We ran r2SCAN+U on Li2CoTiO4 [#5] and found that its largest local moment is 2.54 μB, its saturation magnetic polarisation Js is 0.00 T and its lowest energy among non-FM spin configurations, referenced to FM is -49 meV per magnetic atom.
When KMnFeF6 [#216] is calculated with DFT (PBE), the largest local moment is 3.96 μB, the saturation magnetic polarisation Js is 0.00 T and the lowest energy among non-FM spin configurations, referenced to FM is -221 meV per magnetic atom.
We ran DFT (r2SCAN) on GeReO4 [C2/m] and found that its largest local moment is 0.83 μB, its saturation magnetic polarisation Js is 0.00 T and its lowest energy among non-FM spin configurations, referenced to FM is -165 meV per magnetic atom.
We ran r2SCAN+U+rVV10 on CrMoCl6 [#43] and found that its largest local moment is 2.78 μB, its saturation magnetic polarisation Js is 0.37 T and its lowest energy among non-FM spin configurations, referenced to FM is 4 meV per magnetic atom.
We ran r2SCAN+rVV10 on MnOF2·2H2O [#12] and found that its largest local moment is 2.20 μB, its saturation magnetic polarisation Js is 0.00 T and its lowest energy among non-FM spin configurations, referenced to FM is -205 meV per magnetic atom.
We ran r2SCAN+U on Bi2NiFeO6 [P4mm] and found that its largest local moment is 3.36 μB, its saturation magnetic polarisation Js is 0.00 T, its absolute DOS spin polarization at EF is 0.0 % and its lowest energy among non-FM spin configurations, referenced to FM is -36 meV per magnetic atom.
We ran DFT (PBE) on BaYMn2O6 [Pmma] and found that its largest local moment is 2.78 μB, its saturation magnetic polarisation Js is 0.00 T, its absolute DOS spin polarization at EF is 0.0 % and its lowest energy among non-FM spin configurations, referenced to FM is -8 meV per magnetic atom.
We ran DFT (r2SCAN) on BaSrTc2O6 [P4/mmm] and found that its largest local moment is 1.45 μB, its saturation magnetic polarisation Js is 0.00 T and its lowest energy among non-FM spin configurations, referenced to FM is -411.2 meV per magnetic atom.